Formula & Case & Method & Remark & Result \\
\hline
a-In–Ga–Zn–O with cation ratio In:Ga:Zn = 5:1:6 & O atom (neighbours In at 2.09 Å (which has 5 O), Zn at 2.15 Å (4 O), Zn at 2.16 Å (5 O), In at 2.26 Å (6 O)), quenched structure 5, no defects, broadening of 1 eV, energy axis shifted so the ZnO peak matches experiment & r²SCAN with half a core hole & such values missed their lab check; a learned potential made the glass & photon energy at which the O K-edge absorption cross section first reaches 0.25 Mb 530.61 eV; absorption-weighted mean photon energy ⟨E⟩ at the O K edge from 528 to 548 eV 538.16 eV; O K-edge XAS peak position (1st of 4 peaks) 533.7 eV; E$_{peak}$ (O K-edge XAS, 2nd of 4 peaks) 537.9 eV; O K-edge XAS peak energy E$_{peak}$ (3rd of 4) 539.7 eV; O K-edge XAS peak position (4th of 4 peaks) 543.5 eV \\
Al(Me-amd)(C$_2$H$_5$) dissociation on Al-terminated NiAl(100) (Al(Me-amd)(C$_2$H$_5$)* → Al(C$_2$H$_5$)* + Me-amd*) & Me-amd: N,N'-dimethylacetamidinate & harmonic transition-state theory on RPBE//rev-vdW-DF2 & - & base-10 logarithm of the forward reaction rate constant in s⁻¹ at 200 °C 8.1; base-10 logarithm of the forward reaction rate constant in s⁻¹ at 300 °C 9.1; base-10 logarithm of the forward reaction rate constant in s⁻¹ at 400 °C 9.9; log10 of the backward rate constant in site⁻¹ s⁻¹ at 300 °C and unit coverages 4.3 \\
H_i close to the Si(001)–SiO$_2$ boundary & 2.7 Å from interface 1 in a-SiO$_2$, bonded to 1 O for q = +1 and to 1 Si for q = -1 & HSE06 & one site in one model; shallow levels aren't counted; its depth differs with its charge & thermodynamically stable charge state with the Fermi level at the Si valence band maximum 1 e; stable charge state with the Fermi level at the conduction band minimum of Si -1 e \\
elementary step SiCl$_4$* → SiCl$_3$* + Cl* on CoSi(100) (Co/Si termination) precovered with 6.8 Cl nm⁻² & supercell area of 1.17 nm² & harmonic transition-state theory on rev-vdW-DF2 & this method missed its lab check on clean surfaces' barriers; the surface itself rearranges; the layer rearranges into a higher form than its reference, and a lower one may exist; DFT didn't follow the whole path; may be too fast, as any rise to the separated fragments isn't counted & base-10 logarithm of the forward reaction rate constant in s⁻¹ at 200 °C -7.7; base-10 logarithm of the forward reaction rate constant in s⁻¹ at 300 °C -4.3; base-10 logarithm of the forward reaction rate constant in s⁻¹ at 400 °C -2.0; log10 of the reactive sticking probability at 300 °C, assuming no blocking by the layer -17.3 \\